First-principles data

Q: What does hybrid DFT (HSE06) give for Ba2CeMnO5 (space group Pnma, no. 62)?
A: The magnetic moment is 0.00 μB per atom.

Q: What does DFT (r2SCAN) give for MnPt2Al4 (space group R-3m, no. 166)?
A: The FM stabilisation energy with both spin configurations on a common structure is -21.2 meV per magnetic atom, the change in the magnetic energy difference (antiparallel minus parallel) per 1% volume increase is 1.19 meV per magnetic atom, the ratio of local moment magnitudes in the ferromagnetic state to those in the antiferromagnetic state is 1.00 and the volume expansion with ferromagnetically aligned spins relative to antiferromagnetically aligned spins is 0.12 %.